Relaxed structures from a DFT study of an O vacancy near the interface of amorphous Al2O3 on β-Ga2O3(-201)

They can include metastable forms and reference structures, such as a clean host or a free molecule. Learned potentials proposed many of the starting structures, and made any amorphous part.

A reaction's end (Al48Ga60H2O161), relaxed in r2SCAN:
271
Lattice="10.5862 0 0 0.3246 10.5813 0 0 0 25.3893" pbc="T T T"
Al 0.454 9.929 0.025
Ga 6.011 8.595 0.131
Ga 3.694 6.612 0.226
Ga 7.788 0.148 0.43
Ga 9.856 2.236 0.355
Ga 1.704 4.2 0.456
O 3.39 4.818 0.844
O 5.468 6.878 0.788
O 7.64 9.018 1.011
O 0.993 2.635 1.072
O 0.429 5.504 1.074
O 4.772 9.875 1.124
O 9.593 0.441 1.168
O 3.894 1.862 1.247
O 6.241 3.93 1.16
O 8.403 6.1 1.166
O 2.627 7.657 1.286
O 10.502 8.468 1.31
O 1.862 10.403 1.319
O 6.652 1.246 1.466
O 8.878 3.362 1.474
Ga 4.344 3.711 2.121
Ga 6.481 5.839 2.057
Ga 2.079 1.568 2.23
Ga 1.051 7.15 2.241
Ga 8.705 7.998 2.191
Ga 3.21 9.231 2.196
Ga 7.292 2.816 2.434
Ga 5.098 0.75 2.514
Ga 9.388 4.916 2.502
Ga 10.847 10.087 2.625
O 4.947 5.272 3.133
O 2.76 3.174 3.17
O 7.135 7.325 3.168
O 3.329 0.348 3.315
O 9.904 6.691 3.265
O 5.492 2.517 3.362
O 7.655 4.61 3.352
O 2.083 5.998 3.435
O 4.3 8.142 3.432
O 1.503 8.806 3.409
O 0.635 1.049 3.489
O 9.27 9.42 3.458
O 8.333 1.744 3.639
O 10.536 3.909 3.599
O 6.451 10.188 3.599
Ga 3.79 6.456 3.972
Ga 1.671 4.329 4.089
Ga 5.996 8.469 4.059
Ga 7.804 0.071 4.168
Ga 10.02 2.24 4.16
Ga 9.755 6.866 5.139
Ga 3.198 0.505 5.176
Ga 5.382 2.638 5.216
Ga 7.556 4.75 5.202
Ga 1.386 8.938 5.254
O 4.897 0.947 5.739
O 9.261 5.191 5.731
O 0.853 7.262 5.744
O 7.077 3.071 5.773
O 3.072 9.413 5.76
O 1.499 4.473 5.95
O 6.409 5.948 5.948
O 3.668 6.584 5.877
O 5.859 8.677 5.933
O 7.694 0.241 6.013
O 2.064 1.704 5.973
O 9.88 2.375 6.01
O 4.221 3.832 5.952
O 8.607 8.04 5.954
O 10.798 10.151 5.988
Ga 0.507 1.121 6.997
Ga 8.113 2.011 7.021
Ga 2.682 3.24 6.992
Ga 10.291 4.128 6.992
Ga 4.856 5.368 6.958
Ga 1.903 6.218 6.963
Ga 7.057 7.468 6.978
Ga 4.104 8.334 6.957
Ga 9.237 9.573 6.996
Ga 6.262 10.466 6.986
O 9.325 0.763 8.014
O 6.555 1.427 8.021
O 0.924 2.89 8.005
O 8.739 3.555 8.027
O 3.109 5.011 7.999
O 0.351 5.646 8.01
O 5.279 7.103 7.992
O 2.529 7.765 7.966
O 7.465 9.213 8.003
O 4.721 9.876 7.994
O 1.548 0.052 8.224
O 3.729 2.178 8.217
O 5.897 4.306 8.22
O 8.089 6.407 8.224
O 10.275 8.509 8.226
Ga 3.245 0.493 8.771
Ga 5.411 2.631 8.799
Ga 7.582 4.744 8.812
Ga 9.783 6.834 8.802
Ga 1.386 8.949 8.779
Ga 9.196 0.909 9.868
Ga 0.788 3.044 9.861
Ga 2.979 5.151 9.865
Ga 5.171 7.249 9.855
Ga 7.348 9.361 9.863
O 0.307 1.357 10.415
O 2.49 3.468 10.412
O 4.67 5.583 10.444
O 6.862 7.682 10.431
O 9.039 9.807 10.423
O 3.121 0.638 10.63
O 8.037 2.114 10.634
O 10.212 4.242 10.629
O 4.002 8.443 10.614
O 1.254 9.092 10.637
O 6.185 10.572 10.612
O 5.295 2.771 10.66
O 7.469 4.891 10.678
O 1.823 6.342 10.659
O 9.664 6.989 10.666
Ga 1.352 0.281 11.631
Ga 6.481 1.528 11.648
Ga 4.64 9.984 11.626
Ga 3.532 2.41 11.665
Ga 8.666 3.658 11.661
Ga 5.699 4.529 11.713
Ga 0.256 5.767 11.686
Ga 7.888 6.631 11.716
Ga 2.453 7.876 11.66
Ga 10.083 8.738 11.669
O 1.986 1.81 12.645
O 10.705 10.289 12.637
O 4.733 1.173 12.715
O 6.929 3.298 12.739
O 4.128 3.955 12.672
O 6.321 6.069 12.711
O 8.525 8.176 12.671
O 2.874 9.615 12.668
O 7.517 0.453 12.842
O 9.713 2.587 12.838
O 9.113 5.415 12.776
O 0.682 7.538 12.781
O 5.678 8.915 12.834
O 1.296 4.683 12.85
O 3.46 6.852 12.943
Ga 9.216 0.908 13.352
Ga 0.823 3.005 13.396
Ga 2.965 5.157 13.448
Ga 7.362 9.357 13.415
Ga 5.156 7.275 13.469
Al 2.786 9.749 14.436
Al 4.665 1.218 14.517
Al 6.88 3.389 14.535
Al 9.129 5.499 14.6
Al 0.555 7.652 14.593
O 4.447 10.161 14.941
O 6.29 1.77 15.008
O 8.534 3.878 15.088
O 10.766 5.983 15.109
O 1.294 0.264 15.151
O 9.078 1.004 15.19
O 0.738 2.935 15.225
O 5.663 4.543 15.204
O 2.157 8.251 15.15
O 3.521 2.316 15.349
O 2.881 5.066 15.257
O 8.004 6.686 15.312
O 5.324 7.384 15.316
O 7.253 9.508 15.255
O 9.978 8.769 15.385
Al 6.425 6.081 15.925
Al 1.856 1.733 16.02
Al 7.299 0.682 16.117
Al 4.059 3.905 16.08
Al 9.636 2.741 16.22
Al 5.546 9.07 16.166
Al 10.488 10.368 16.171
Al 1.349 5.162 16.43
Al 8.45 8.311 16.414
Al 2.33 8.326 16.954
O 5.638 0.139 17.08
O 0.106 1.388 17.125
O 7.966 2.249 17.106
O 10.464 4.188 17.181
O 8.724 10.21 17.226
O 1.5 6.794 17.328
O 6.743 8.097 17.327
O 3.935 9.067 17.26
O 2.623 4.155 17.402
O 6.923 5.261 17.402
O 1.018 9.463 17.449
O 2.604 1.042 17.558
O 5.083 3.529 17.65
O 9.297 7.213 17.693
Al 4.095 0.159 17.951
Al 6.962 3.426 18.115
Al 1.069 0.434 18.285
Al 8.204 5.962 18.366
Al 3.789 4.138 18.688
Al 0.314 7.458 18.66
Al 7.803 0.59 18.804
Al 10.223 4.119 18.916
O 8.468 4.277 18.994
Al 6.638 8.319 19.093
O 6.614 1.94 19.201
O 4.128 5.649 19.54
O 10.708 5.775 19.527
O 2.078 7.964 19.581
O 4.366 0.507 19.714
O 7.461 6.837 19.717
O 4.928 8.434 19.671
O 7.551 9.675 19.693
O 9.159 0.714 19.875
O 0.477 2.882 19.852
O 10.279 8.592 19.922
O 1.172 0.175 19.954
O 3.484 2.992 19.99
Al 3.6 7.268 20.012
Al 5.202 2.132 20.304
Al 1.944 3.091 20.83
O 5.837 3.854 20.83
Al 4.4 9.753 20.814
Al 10.552 1.277 20.89
Al 1.213 9.112 20.854
Al 9.043 9.634 20.856
Al 4.976 5.413 21.185
Al 0.312 5.878 21.271
Al 7.964 6.513 21.393
O 1.562 4.661 21.682
O 4.109 6.977 21.689
O 9.25 5.28 21.814
O 2.901 9.451 21.775
O 8.618 8.057 21.926
O 10.594 10.24 21.91
O 1.63 1.822 21.958
O 0.915 7.361 21.992
O 5.407 1.673 22.095
O 6.372 6.237 22.059
O 5.541 9.408 22.105
O 9.582 2.2 22.231
O 7.806 0.04 22.3
O 4.138 4.441 22.466
Al 5.667 3.436 22.628
Al 6.156 0.175 22.774
Al 9.022 3.746 22.838
Al 5.486 7.682 22.798
Al 2.591 4.752 23.14
Al 9.272 0.646 23.203
O 7.328 3.626 23.293
Al 3.11 9.39 23.558
Al 1.769 1.699 23.688
Al 0.988 7.37 23.731
Al 8.627 8.281 23.683
O 6.922 7.914 23.977
O 3.09 0.501 24.136
O 2.109 3.389 24.158
O 2.204 6.126 24.202
O 9.877 7.036 24.239
O 4.275 8.128 24.172
H 5.365 3.942 24.266
O 1.531 8.947 24.267
O 0.241 1.021 24.354
O 9.783 4.152 24.402
O 9.405 9.735 24.382
O 6.232 10.43 24.524
O 8.189 1.714 24.742
H 5.431 2.008 24.666
Al 6.693 3.078 24.951
Al 4.493 0.757 25.292
Al 9.613 5.652 25.308

A reaction's end (Al48Ga60H2O161), relaxed in r2SCAN:
271
Lattice="10.5862 0 0 0.3246 10.5813 0 0 0 25.3893" pbc="T T T"
Al 0.475 9.949 0.037
Ga 3.698 6.678 0.245
Ga 5.948 8.723 0.169
Ga 9.878 2.284 0.344
Ga 7.874 0.154 0.444
Ga 1.706 4.253 0.452
O 3.399 4.865 0.819
O 5.444 7.005 0.897
O 7.62 9.094 1.029
O 0.999 2.677 1.068
O 6.208 4.001 1.128
O 0.403 5.52 1.073
O 9.614 0.487 1.183
O 3.921 1.93 1.159
O 8.389 6.148 1.173
O 4.785 9.857 1.213
O 6.667 1.423 1.256
O 2.6 7.69 1.297
O 10.493 8.502 1.319
O 1.858 10.429 1.317
O 8.85 3.395 1.448
Ga 4.361 3.758 2.087
Ga 6.472 5.905 2.071
Ga 2.076 1.592 2.214
Ga 8.697 8.038 2.192
Ga 3.228 9.259 2.189
Ga 5.072 0.756 2.345
Ga 1.042 7.188 2.261
Ga 7.276 2.902 2.459
Ga 9.394 4.952 2.491
Ga 10.854 10.114 2.639
O 2.771 3.206 3.133
O 4.951 5.298 3.146
O 7.143 7.38 3.188
O 3.316 0.414 3.282
O 5.504 2.519 3.306
O 9.905 6.721 3.266
O 7.659 4.653 3.353
O 2.084 6.021 3.433
O 1.495 8.834 3.419
O 0.631 1.085 3.486
O 4.275 8.18 3.475
O 9.263 9.461 3.457
O 6.454 10.269 3.518
O 8.323 1.774 3.598
O 10.534 3.934 3.583
Ga 3.792 6.481 3.979
Ga 5.984 8.552 4.021
Ga 10.008 2.268 4.146
Ga 1.677 4.345 4.072
Ga 7.791 0.111 4.159
Ga 3.199 0.534 5.141
Ga 9.759 6.887 5.14
Ga 5.379 2.648 5.167
Ga 7.557 4.774 5.208
Ga 1.391 8.959 5.261
O 4.896 0.967 5.72
O 7.073 3.085 5.743
O 9.266 5.209 5.724
O 0.858 7.28 5.745
O 3.075 9.449 5.758
O 4.229 3.843 5.932
O 1.502 4.486 5.937
O 6.41 5.969 5.947
O 3.668 6.602 5.882
O 5.867 8.719 5.909
O 7.691 0.265 6
O 2.065 1.722 5.961
O 9.872 2.392 5.996
O 8.614 8.061 5.954
O 10.797 10.17 5.985
Ga 4.857 5.381 6.948
Ga 4.106 8.359 6.945
Ga 0.508 1.139 6.986
Ga 8.107 2.031 7.01
Ga 2.688 3.253 6.974
Ga 10.293 4.144 6.983
Ga 1.908 6.234 6.96
Ga 7.057 7.495 6.963
Ga 9.237 9.595 6.992
Ga 6.257 10.489 6.974
O 9.32 0.782 8.006
O 6.552 1.447 8.009
O 0.921 2.903 7.994
O 8.733 3.575 8.011
O 3.111 5.021 7.991
O 0.354 5.661 8.003
O 5.283 7.127 7.979
O 2.533 7.784 7.959
O 7.465 9.234 7.994
O 4.723 9.895 7.989
O 1.545 0.07 8.22
O 3.726 2.195 8.211
O 5.897 4.323 8.213
O 8.089 6.427 8.216
O 10.276 8.526 8.222
Ga 3.243 0.509 8.763
Ga 5.409 2.648 8.79
Ga 7.581 4.764 8.805
Ga 9.783 6.85 8.792
Ga 1.387 8.965 8.774
Ga 5.173 7.256 9.844
Ga 9.197 0.913 9.861
Ga 0.79 3.046 9.853
Ga 2.982 5.152 9.858
Ga 7.349 9.367 9.855
O 0.307 1.36 10.411
O 2.49 3.47 10.408
O 4.673 5.589 10.436
O 6.863 7.688 10.426
O 9.04 9.811 10.418
O 3.121 0.641 10.625
O 8.038 2.116 10.63
O 10.215 4.242 10.627
O 4.005 8.443 10.614
O 1.256 9.093 10.633
O 6.186 10.575 10.609
O 5.295 2.775 10.655
O 7.472 4.896 10.672
O 1.827 6.341 10.658
O 9.668 6.993 10.659
Ga 1.353 0.282 11.627
Ga 6.482 1.53 11.643
Ga 4.641 9.986 11.622
Ga 3.532 2.412 11.662
Ga 8.667 3.658 11.656
Ga 5.698 4.531 11.707
Ga 0.259 5.766 11.681
Ga 7.89 6.633 11.709
Ga 2.455 7.875 11.658
Ga 10.085 8.738 11.663
O 1.986 1.809 12.643
O 10.707 10.287 12.633
O 4.731 1.172 12.712
O 6.928 3.297 12.734
O 4.127 3.958 12.668
O 6.324 6.068 12.707
O 8.528 8.176 12.667
O 2.874 9.612 12.666
O 7.517 0.451 12.838
O 9.711 2.584 12.835
O 9.117 5.416 12.771
O 0.684 7.536 12.78
O 5.68 8.915 12.832
O 1.295 4.683 12.853
O 3.46 6.849 12.947
Ga 9.217 0.903 13.348
Ga 0.821 3.003 13.392
Ga 7.365 9.354 13.413
Ga 2.965 5.154 13.454
Ga 5.158 7.274 13.462
Al 2.787 9.733 14.434
Al 4.663 1.208 14.515
Al 6.883 3.378 14.531
Al 9.135 5.494 14.594
Al 0.557 7.643 14.593
O 4.444 10.15 14.942
O 6.291 1.758 14.997
O 1.292 0.245 15.149
O 8.54 3.873 15.073
O 0.184 5.975 15.114
O 9.082 0.983 15.187
O 0.735 2.918 15.223
O 5.661 4.527 15.206
O 2.16 8.235 15.156
O 2.877 5.05 15.265
O 8.009 6.677 15.315
O 5.33 7.372 15.31
O 7.261 9.49 15.255
O 3.521 2.306 15.355
O 9.984 8.756 15.397
Al 6.428 6.067 15.917
Al 1.852 1.716 16.013
Al 7.302 0.674 16.112
Al 4.059 3.895 16.091
Al 9.636 2.732 16.211
Al 5.558 9.051 16.162
Al 10.498 10.355 16.171
Al 1.352 5.155 16.442
Al 8.454 8.293 16.423
Al 2.336 8.306 16.959
O 5.637 0.126 17.059
O 0.104 1.372 17.128
O 7.968 2.255 17.065
O 10.469 4.178 17.184
O 8.716 10.199 17.236
O 1.503 6.779 17.35
O 6.74 8.079 17.339
O 3.945 9.041 17.261
O 2.639 4.163 17.425
O 6.922 5.245 17.393
O 1.034 9.45 17.459
O 2.6 1.032 17.551
O 5.087 3.506 17.662
O 9.306 7.191 17.699
Al 4.085 0.132 17.912
Al 6.967 3.397 18.088
Al 1.071 0.422 18.292
Al 8.206 5.938 18.358
Al 3.801 4.101 18.715
Al 0.319 7.422 18.688
Al 7.786 0.524 18.816
Al 10.207 4.101 18.916
O 8.453 4.247 18.985
Al 6.614 8.261 19.113
O 6.611 1.895 19.161
O 10.686 5.746 19.557
O 2.092 7.892 19.646
O 4.359 0.418 19.668
O 4.165 5.544 19.66
O 7.482 6.803 19.717
O 4.91 8.311 19.728
O 7.53 9.624 19.712
O 0.455 2.866 19.85
O 9.132 0.68 19.892
O 10.287 8.576 19.932
O 1.16 0.161 19.962
O 3.478 2.922 19.993
Al 3.591 7.152 20.135
Al 5.194 2.038 20.259
Al 1.929 3.069 20.813
Al 4.398 9.69 20.801
Al 10.519 1.27 20.901
O 5.821 3.692 20.947
Al 1.22 9.092 20.867
Al 9.046 9.6 20.873
Al 5.027 5.27 21.319
Al 0.311 5.831 21.305
Al 7.98 6.499 21.391
O 1.649 4.664 21.656
O 9.227 5.238 21.841
O 4.064 6.809 21.827
O 2.91 9.42 21.79
O 1.551 1.831 21.949
O 8.628 8.031 21.943
O 10.589 10.238 21.926
O 5.367 1.448 21.984
O 0.893 7.33 22.013
O 6.397 6.229 22.055
O 5.532 9.285 22.088
O 9.482 2.208 22.235
O 8.132 10.548 22.326
Al 6.148 0.033 22.748
Al 5.612 3.099 22.714
O 4.25 4.313 22.711
Al 8.879 3.731 22.893
Al 5.466 7.614 22.855
Al 9.254 0.645 23.22
Al 2.633 4.773 23.153
O 7.156 3.662 23.467
Al 3.122 9.444 23.586
Al 1.713 1.741 23.672
Al 0.987 7.382 23.748
Al 8.618 8.289 23.697
O 6.898 7.985 24.019
O 3.067 0.596 24.078
O 2.05 3.426 24.148
H 5.269 5.429 24.126
O 2.197 6.135 24.215
O 4.26 8.162 24.215
O 9.867 7.044 24.253
O 1.536 8.969 24.27
O 0.23 1.035 24.357
O 9.718 4.147 24.414
O 9.416 9.73 24.41
O 6.125 10.561 24.492
H 5.673 5.832 24.609
O 8.259 1.673 24.68
Al 4.551 1.251 24.954
Al 6.741 2.819 25.102
Al 9.581 5.66 25.31

A reaction's end (Al48Ga60H2O161), relaxed in r2SCAN:
271
Lattice="10.5862 0 0 0.3246 10.5813 0 0 0 25.3893" pbc="T T T"
Al 0.468 9.93 0.015
Ga 5.969 8.65 0.156
Ga 1.649 4.304 0.344
Ga 3.86 6.486 0.253
Ga 7.852 0.152 0.424
Ga 9.898 2.257 0.362
O 3.283 4.808 1
O 5.511 7.025 0.987
O 7.613 9.095 1.044
O 1.002 2.704 1.062
O 6.189 4.006 1.147
O 0.339 5.517 1.12
O 4.784 9.943 1.109
O 9.615 0.469 1.177
O 6.664 1.454 1.248
O 3.921 1.894 1.196
O 8.372 6.148 1.19
O 2.686 7.609 1.236
O 10.518 8.49 1.302
O 1.881 10.415 1.291
O 8.809 3.389 1.406
Ga 4.33 3.753 2.143
Ga 6.512 5.893 2.105
Ga 2.074 1.605 2.213
Ga 1.087 7.146 2.2
Ga 8.71 8.023 2.197
Ga 3.218 9.212 2.153
Ga 5.08 0.803 2.452
Ga 7.282 2.905 2.489
Ga 9.424 4.95 2.479
Ga 10.871 10.088 2.617
O 2.792 3.135 3.232
O 4.973 5.29 3.181
O 7.185 7.37 3.243
O 3.333 0.375 3.278
O 5.517 2.524 3.34
O 9.92 6.722 3.263
O 7.683 4.642 3.359
O 2.088 6.017 3.45
O 4.301 8.187 3.441
O 1.53 8.812 3.385
O 0.642 1.062 3.471
O 9.289 9.447 3.455
O 6.478 10.254 3.504
O 8.34 1.76 3.593
O 10.541 3.91 3.573
Ga 3.8 6.488 3.968
Ga 6.003 8.537 4.031
Ga 1.683 4.335 4.071
Ga 7.818 0.094 4.158
Ga 10.027 2.248 4.15
Ga 3.198 0.531 5.137
Ga 9.765 6.892 5.127
Ga 5.387 2.654 5.208
Ga 7.572 4.779 5.216
Ga 1.401 8.953 5.234
O 4.904 0.959 5.706
O 7.09 3.085 5.743
O 9.28 5.212 5.723
O 0.861 7.286 5.743
O 3.08 9.443 5.747
O 4.234 3.849 5.948
O 1.506 4.487 5.938
O 3.679 6.612 5.875
O 5.874 8.719 5.909
O 7.7 0.261 5.995
O 2.071 1.718 5.965
O 9.883 2.386 5.995
O 6.42 5.969 5.954
O 8.623 8.061 5.958
O 10.809 10.166 5.972
Ga 4.109 8.359 6.943
Ga 0.517 1.133 6.986
Ga 8.12 2.029 7.01
Ga 2.688 3.256 6.979
Ga 10.305 4.147 6.982
Ga 4.863 5.39 6.954
Ga 1.912 6.237 6.955
Ga 7.067 7.496 6.967
Ga 9.25 9.591 6.989
Ga 6.264 10.485 6.973
O 9.329 0.777 8.003
O 6.556 1.45 7.998
O 0.928 2.902 7.995
O 8.744 3.575 8.008
O 3.117 5.027 7.99
O 0.363 5.663 8.004
O 5.29 7.131 7.98
O 2.541 7.784 7.959
O 7.471 9.236 7.994
O 4.727 9.897 7.983
O 1.553 0.067 8.219
O 3.735 2.194 8.207
O 5.906 4.323 8.212
O 8.098 6.426 8.218
O 10.284 8.528 8.223
Ga 3.25 0.51 8.763
Ga 5.416 2.649 8.791
Ga 7.591 4.763 8.805
Ga 9.792 6.851 8.793
Ga 1.396 8.963 8.775
Ga 5.179 7.259 9.846
Ga 9.204 0.915 9.86
Ga 0.796 3.05 9.854
Ga 2.987 5.158 9.858
Ga 7.356 9.369 9.855
O 0.315 1.363 10.408
O 2.498 3.474 10.403
O 4.68 5.592 10.434
O 6.871 7.69 10.424
O 9.047 9.813 10.416
O 3.128 0.644 10.623
O 8.044 2.119 10.625
O 10.22 4.246 10.624
O 4.011 8.448 10.612
O 1.263 9.097 10.633
O 6.192 10.58 10.605
O 5.302 2.778 10.653
O 7.479 4.898 10.671
O 1.832 6.347 10.656
O 9.674 6.996 10.659
Ga 1.36 0.285 11.627
Ga 6.488 1.533 11.643
Ga 4.648 9.99 11.622
Ga 3.538 2.416 11.66
Ga 8.673 3.662 11.655
Ga 5.705 4.535 11.707
Ga 0.265 5.771 11.681
Ga 7.897 6.636 11.709
Ga 2.462 7.879 11.659
Ga 10.091 8.741 11.663
O 1.992 1.814 12.639
O 10.713 10.291 12.63
O 4.738 1.175 12.71
O 6.935 3.301 12.733
O 4.134 3.961 12.666
O 6.33 6.072 12.705
O 8.534 8.179 12.666
O 2.881 9.616 12.665
O 7.524 0.453 12.834
O 9.718 2.587 12.831
O 1.304 4.686 12.848
O 9.123 5.42 12.77
O 0.691 7.54 12.78
O 5.687 8.918 12.83
O 3.467 6.852 12.944
Ga 9.223 0.907 13.347
Ga 0.827 3.008 13.39
Ga 7.371 9.357 13.414
Ga 2.972 5.157 13.454
Ga 5.165 7.277 13.464
Al 2.794 9.738 14.434
Al 4.67 1.213 14.514
Al 6.889 3.385 14.532
Al 9.139 5.499 14.595
Al 0.564 7.646 14.595
O 4.452 10.155 14.939
O 6.298 1.764 14.995
O 1.299 0.254 15.143
O 8.546 3.878 15.074
O 0.19 5.977 15.111
O 9.087 0.987 15.184
O 0.742 2.926 15.22
O 5.67 4.535 15.208
O 2.167 8.24 15.155
O 2.884 5.055 15.263
O 8.014 6.682 15.315
O 5.335 7.378 15.311
O 7.264 9.496 15.255
O 3.528 2.312 15.352
O 9.988 8.758 15.395
Al 6.435 6.076 15.925
Al 1.859 1.723 16.01
Al 7.309 0.679 16.109
Al 4.067 3.901 16.092
Al 9.643 2.739 16.213
Al 5.562 9.058 16.163
Al 10.502 10.359 16.169
Al 1.358 5.16 16.441
Al 8.46 8.296 16.427
Al 2.338 8.312 16.962
O 5.643 0.133 17.06
O 0.11 1.381 17.121
O 7.973 2.257 17.067
O 10.479 4.181 17.185
O 8.725 10.203 17.23
O 1.502 6.785 17.344
O 6.743 8.082 17.339
O 3.947 9.053 17.26
O 2.647 4.171 17.424
O 6.931 5.25 17.399
O 1.04 9.463 17.447
O 2.608 1.042 17.55
O 5.095 3.515 17.662
O 9.305 7.191 17.706
Al 4.094 0.144 17.916
Al 6.977 3.405 18.095
Al 1.077 0.43 18.284
Al 8.21 5.94 18.373
Al 3.81 4.116 18.714
Al 0.32 7.419 18.694
Al 7.795 0.534 18.807
Al 10.223 4.102 18.919
O 8.468 4.247 18.986
Al 6.614 8.266 19.115
O 6.62 1.901 19.162
O 10.693 5.746 19.564
O 2.077 7.898 19.625
O 4.371 0.438 19.675
O 4.158 5.568 19.653
O 7.467 6.8 19.729
O 4.902 8.317 19.715
O 7.536 9.633 19.697
O 9.137 0.695 19.889
O 0.48 2.872 19.855
O 10.279 8.589 19.917
O 1.16 0.161 19.952
O 3.507 2.935 19.996
Al 3.574 7.17 20.126
Al 5.207 2.062 20.256
Al 1.956 3.074 20.828
Al 4.404 9.695 20.79
Al 10.534 1.276 20.893
O 5.886 3.759 20.892
Al 1.208 9.093 20.855
Al 9.042 9.61 20.861
Al 5.018 5.31 21.306
Al 0.332 5.816 21.315
Al 7.964 6.506 21.409
O 1.682 4.663 21.655
O 4.034 6.834 21.827
O 2.905 9.419 21.759
O 1.567 1.814 21.944
O 9.227 5.246 21.852
O 8.614 8.049 21.927
O 10.591 10.245 21.919
O 5.41 1.534 22.01
O 0.876 7.343 21.997
O 5.571 9.323 22.044
O 6.375 6.25 22.091
O 9.496 2.221 22.237
O 8.138 10.567 22.318
Al 5.693 3.2 22.634
O 4.265 4.276 22.637
Al 6.151 0.078 22.731
Al 8.909 3.743 22.905
Al 5.43 7.654 22.874
Al 9.265 0.654 23.21
Al 2.678 4.788 23.176
O 7.179 3.668 23.508
Al 3.066 9.416 23.549
Al 1.739 1.731 23.668
Al 0.896 7.343 23.739
Al 8.592 8.321 23.674
O 6.893 8 24.011
O 3.038 0.538 24.1
O 2.158 3.372 24.14
O 1.817 5.929 24.232
O 4.339 8.378 24.193
O 1.498 8.924 24.248
H 4.362 5.901 24.276
O 9.778 7.066 24.253
O 0.243 1.028 24.352
H 5.315 2.492 24.446
O 9.734 4.158 24.427
O 9.401 9.746 24.404
O 5.876 0.075 24.483
O 8.274 1.683 24.685
Al 4.399 0.768 25.244
Al 6.852 2.863 25.187
Al 9.555 5.678 25.309
